DFT results

Compound	Space group	System	Theory	Result
MgP2SnS6	-	sheet, strained -0.8% along both in-plane axes	DFT-r2SCAN	ionization potential 5.81 eV
PbCdSSe	R3m	-	AM05	calculated smallest direct gap 0.972 eV
ZrTiNbN3	Imm2	biaxial ε∥ = -1.6%, (001) plane	DFT-PBEsol	volume 10.4 Å³ per atom
MnFeNi2	P4mm	-	DFT-PBE	volume 11.0 Å³ per atom
CoSi	P63/mmc	-	DFT-PBE	volume 12.4 Å³ per atom
V8Co2O15F5	Amm2	-	PBE+U	volume 10.9 Å³ per atom
SnSb2Se2Te2	R-3m	-	SCAN	density of states within about 0.2 eV of the Fermi level 0.267 states/eV per atom
In2Ga8As5Sb5	Cm	biaxial ε∥ = -1%, (001) plane	DFT-PBEsol	mean in-plane stress, positive in tension -1.097 GPa